perovskite superlattice with SrTiO3 and BaTiO3 layered parallel to the (001) plane, 1 and 1 cation planes in turn, stress-free, space group Cm, pseudocubic axes a ≤ b, single domain at 0 K and fixed strain / PBEsol (remark: the same calculation in r2SCAN+rVV10 missed its lab check; seems to include a switch that may be irreversible; the cell is polar, so this may be a frozen ferroelectric's response; omits the quantum motion that keeps real SrTiO3 non-polar) / effective dielectric permittivity across the layers for a field swing of ±1 MV/cm: 262 / polarization induced by 1 MV/cm (normal to the layers, in the stiffer sense): 7.39 μC/cm² / energy density stored at 1 MV/cm (normal to the layers, in the stiffer sense): 3.27 J/cm³ / polarization induced by 1 MV/cm (normal to the layers, in the softer sense): 38.81 μC/cm² / energy density stored at 1 MV/cm (normal to the layers, in the softer sense): 3.72 J/cm³
Al-doped rutile TiO2 with 2 Al replacing Ti and 1 O vacancy per 8 formula units, lowest arrangement found, (101) film at -1% biaxial strain, space group P1, the ideal rutile cell's axes, single domain at 0 K and fixed strain / PBEsol (remark: the same calculation in r2SCAN+rVV10 missed its lab check; undoped rutile TiO2 comes out much too soft) / relative permittivity normal to the film between −1 and +1 MV/cm: 64.4 / out-of-plane polarization change ΔP_⊥ under a field of 1 MV/cm applied in the stiffer sense: 5.40 μC/cm2 / stored energy density at an out-of-plane field of 1 MV/cm in the stiffer direction: 2.63 J/cm³
RP-structured Sr3Ti2O7, (001) film at +0.5% biaxial strain, space group I4/mmm, the ideal Ruddlesden-Popper cell's axes a ≤ b, single domain at 0 K and fixed strain / r2SCAN+rVV10 with PBEsol's Born charges and ε∞ (remark: this method missed its lab check) / relative permittivity normal to the film between −1 and +1 MV/cm: 26.8 / field-induced polarization perpendicular to the film at 1 MV/cm: 2.28 μC/cm2 / out-of-plane W_st at 1 MV/cm: 1.14 J/cm³
rutile-structured TiO2, (101) film at +1% biaxial strain, space group P1, the ideal rutile cell's axes, single domain at 0 K and fixed strain / PBEsol (remark: the same calculation in r2SCAN+rVV10 missed its lab check; its symmetry isn't settled; undoped rutile TiO2 comes out much too soft) / relative permittivity normal to the film between −1 and +1 MV/cm: 403 / out-of-plane polarization change ΔP_⊥ under a field of 1 MV/cm applied in the stiffer sense: 35.57 μC/cm2 / stored energy density at an out-of-plane field of 1 MV/cm in the stiffer direction: 11.90 J/cm³
anatase TiO2 with 2 Zn for Ti and 4 Ta for Ti in 12 formula units, lowest arrangement found, stress-free, space group P-1, the ideal anatase cell's axes a ≤ b, single domain at 0 K and fixed strain / r2SCAN+rVV10 with PBEsol's Born charges and ε∞ (remark: this method missed its lab check) / relative permittivity ε_r in the a direction from the D–E chord between ±1 MV/cm: 42.0 / dielectric polarisation induced along a by a 1 MV cm⁻¹ field: 3.63 μC/cm2 / energy storage density (ESD) for a field of 1 MV/cm parallel to a: 1.81 J/cm³
Ca-alloyed SrTiO3 perovskite with 4 Ca on the Sr sublattice per 8 formula units, one quasi-random cell, (110) film at -2% biaxial strain, space group Pm, pseudocubic axes a ≤ b, single domain at 0 K and fixed strain / PBEsol (remark: the same calculation in r2SCAN+rVV10 missed its lab check; the perovskite cell's tilts and polarity may come from its cation order; for one orientation of the dopants; the cell is polar, so this may be a frozen ferroelectric's response; omits the quantum motion that keeps real SrTiO3 non-polar) / relative permittivity normal to the film between −1 and +1 MV/cm: 116 / out-of-plane polarization change ΔP_⊥ under a field of 1 MV/cm applied in the stiffer sense: 7.84 μC/cm2 / stored energy density at an out-of-plane field of 1 MV/cm in the stiffer direction: 3.61 J/cm³
anatase TiO2 co-doped with 2 Sb on Ti and 2 N on O sites per 8 formula units, lowest arrangement found, stress-free, space group Pmm2, the ideal anatase cell's axes a ≤ b, single domain at 0 K and fixed strain / r2SCAN+rVV10 with PBEsol's Born charges and ε∞ (remark: this method missed its lab check; functionals disagree on whether it's polar; the cell is polar, so this may be a frozen ferroelectric's response) / dielectric constant along b between fields of ±1 MV/cm: 72.7 / b-axis polarization induced by an electric field of 1 MV/cm: 6.34 μC/cm2 / energy stored per unit volume in a 1 MV/cm field parallel to b: 2.45 J/cm³
TiO2 in the anatase structure with Ti-site substitution of 4 Ge per 8 f.u., one quasi-random cell, stress-free, space group P2221, the ideal anatase cell's axes a ≤ b, single domain at 0 K and fixed strain / PBEsol (remark: the same calculation in r2SCAN+rVV10 missed its lab check) / dielectric constant along b between fields of ±1 MV/cm: 24.0 / b-axis polarization induced by an electric field of 1 MV/cm: 2.03 μC/cm2 / energy stored per unit volume in a 1 MV/cm field parallel to b: 1.01 J/cm³
rock-salt MgO, (001) film at +1% biaxial strain, space group I4/mmm, pseudocubic axes a ≤ b, single domain at 0 K and fixed strain / PBEsol (remark: not checked against measurements; r2SCAN+rVV10 misses the rise in permittivity seen in real (Be,Mg)O films) / relative permittivity normal to the film between −1 and +1 MV/cm: 9.23 / field-induced polarization perpendicular to the film at 1 MV/cm: 0.73 μC/cm2 / out-of-plane W_st at 1 MV/cm: 0.36 J/cm³
perovskite SrTiO3 supercell of 8 formula units with 1 Sr vacancy and 1 O vacancy, lowest arrangement found, stress-free, space group Cm, pseudocubic axes a ≤ b ≤ c, single domain at 0 K and fixed strain / PBEsol (remark: the same calculation in r2SCAN+rVV10 missed its lab check; functionals disagree on whether it's polar; seems to include a switch that may be irreversible; the cell is polar, so this may be a frozen ferroelectric's response; omits the quantum motion that keeps real SrTiO3 non-polar) / c-axis large-signal dielectric constant κ for a ±1 MV/cm field swing: 168 / field-induced polarisation along c at 1 MV/cm, stiffer sense: 8.77 μC/cm2 / stored energy density at 1 MV/cm along c (stiffer field polarity): 3.55 J/cm³ / ΔP_c at 1 MV/cm (E ∥ c, softer sense): 20.89 μC/cm2 / energy stored per unit volume at 1 MV/cm with the field along c in the more easily polarised sense: 3.61 J/cm³
a (111) superlattice of perovskite SrTiO3 and LaAlO3, 2 and 2 cation planes in turn, stress-free, space group P1, pseudocubic axes a ≤ b ≤ c, single domain at 0 K and fixed strain / PBEsol (remark: the same calculation in r2SCAN+rVV10 missed its lab check; functionals give different space groups; the cell is polar, so this may be a frozen ferroelectric's response; omits the quantum motion that keeps real SrTiO3 non-polar) / effective dielectric permittivity across the layers for a field swing of ±1 MV/cm: 46.1 / polarization induced by 1 MV/cm (normal to the layers, in the stiffer sense): 3.89 μC/cm² / energy density stored at 1 MV/cm (normal to the layers, in the stiffer sense): 1.92 J/cm³ / polarization induced by 1 MV/cm (normal to the layers, in the softer sense): 4.09 μC/cm² / energy density stored at 1 MV/cm (normal to the layers, in the softer sense): 2.07 J/cm³
rutile TiO2 supercell (8 formula units) with 2 Zr substituting for Ti, one quasi-random cell, stress-free, space group P1, the ideal rutile cell's axes a ≤ b, single domain at 0 K and fixed strain / PBEsol (remark: the same calculation in r2SCAN+rVV10 missed its lab check; seems to include a switch that may be irreversible; the cell is polar, so this may be a frozen ferroelectric's response; undoped rutile TiO2 comes out much too soft) / dielectric constant along b between fields of ±1 MV/cm: 294 / b-axis induced polarization at E = 1 MV/cm (stiffer bias polarity): 10.68 μC/cm2 / charged energy density for a b-axis field of 1 MV/cm with the dielectrically stiffer polarity: 5.30 J/cm³ / change in polarization on applying 1 MV/cm along the softer of the ±b directions: 41.28 μC/cm2 / b-axis energy storage density (ESD) at 1 MV/cm in the softer sense: 6.16 J/cm³